Computed values

gaseous RuCp2, name: bis(cyclopentadienyl)ruthenium by binary-encounter-Bethe (BEB) theory on Hartree-Fock orbitals with an ωB97M-V threshold (remark: not checked against measurements; Hartree-Fock's electronic state may differ from DFT's) → maximum total ionisation cross section by electron impact 28.2 Å², electron energy E_max at peak ionization cross section 72 eV
gaseous AlCl(SH), name: chloro(sulfanyl)aluminium by binary-encounter-Bethe (BEB) theory on Hartree-Fock orbitals with an ωB97M-V threshold (remark: not checked against measurements) → maximum total ionisation cross section by electron impact 10.3 Å², electron energy E_max at peak ionization cross section 60 eV
gaseous Al(OH)2, name: dihydroxoaluminium by binary-encounter-Bethe (BEB) theory on Hartree-Fock orbitals with an ωB97M-V threshold (remark: not checked against measurements) → maximum total ionisation cross section by electron impact 6.32 Å², electron energy E_max at peak ionization cross section 80 eV
gaseous W(CO)(NH3), name: ammine(carbonyl)tungsten by binary-encounter-Bethe (BEB) theory on Hartree-Fock orbitals with an ωB97M-V threshold (remark: not checked against measurements; Hartree-Fock's electronic state may differ from DFT's) → maximum total ionisation cross section by electron impact 12.4 Å², electron energy E_max at peak ionization cross section 66 eV
gaseous Zr(OMe), name: methoxozirconium by binary-encounter-Bethe (BEB) theory on Hartree-Fock orbitals with an ωB97M-V threshold (remark: not checked against measurements; Hartree-Fock's electronic state may differ from DFT's) → maximum total ionisation cross section by electron impact 10.3 Å², electron energy E_max at peak ionization cross section 60 eV
gaseous GaMe2(PH3), name: dimethyl(phosphine)gallium by binary-encounter-Bethe (BEB) theory on Hartree-Fock orbitals with an ωB97M-V threshold (remark: not checked against measurements) → maximum total ionisation cross section by electron impact 14.5 Å², electron energy E_max at peak ionization cross section 66 eV
gaseous WSF2, name: difluorosulfidotungsten by binary-encounter-Bethe (BEB) theory on Hartree-Fock orbitals with an ωB97M-V threshold (remark: not checked against measurements; Hartree-Fock's electronic state may differ from DFT's) → maximum total ionisation cross section by electron impact 9.65 Å², electron energy E_max at peak ionization cross section 80 eV
gaseous CF3NO, name: trifluoronitrosomethane by binary-encounter-Bethe (BEB) theory on Hartree-Fock orbitals with an ωB97M-V threshold → maximum total ionisation cross section by electron impact 6.69 Å²